compound & space group & case & method & remark & result \\
\hline
delafossite AgAlO$_{2}$ & R$\bar{3}$m & - & DFT (r2SCAN) & - & percent change of axes for 1 percent of volume (a) 0.38; percent change of axes for 1 percent of volume (c) 0.24 \\
Cd$_{4}$Al$_{6}$MoO$_{16}$ & I$\bar{4}$3m & electrons & HSE06 with spin–orbit coupling & - & Seebeck coefficient at 900 K (doping 1e+18 per cm³) -552 μV/K; Seebeck coefficient at 900 K (doping 1e+19 per cm³) -354 μV/K; Seebeck coefficient at 900 K (doping 1e+20 per cm³) -170 μV/K \\
Co$_{2}$FeS$_{4}$ & Fd$\bar{3}$m & at 600 K & DFT (r2SCAN) & - & cubic forces at classical thermal displacements percent of harmonic 26; four phonon percent of heat carrying phonons scattering 9; tunnelling percent of conductivity 5 \\
NbCl$_{4}$ & C2/m & - & r²SCAN with spin–orbit coupling & The undoped crystal's own electrons and holes change the coefficient by 10 μV/K or more up to 10¹⁹ per cm³ at 900 K, and the second set's often at heavier doping and lower temperature too. Those values, of which some even have their sign reversed, hang on the gap, and on giving electrons and holes the same relaxation time. r2SCAN usually makes a gap too narrow. HSE06 gives these bands a gap of 2.02 eV; The holes are so heavy that they may hop rather than move in bands, which the calculation assumes & undoped Seebeck coefficient (900 K) -710 μV/K \\